Simulation summary

Formula	Space group	Case	Theory	Result
ordered ZnSe0.6Te0.4(11-20)	R3m	4.1-Å-thick slab	HSE06	theoretical lowest direct band-gap energy E_dir 3.309 eV
wurtzite TeZn	-	P-on-Zn substitution (P_{Zn}), substitution level 1/18	PBEsol	total magnetization of the cell 1 μB; maximum local spin moment 0.414 μB